Computed values

At the LDA level, N-site C in SbN₂F₅ (space group Immm) (sublattice concentration 1/8) (remark: doubtful: it includes the strain energy of another functional's geometry) shows a substitution energy of 5.11 eV.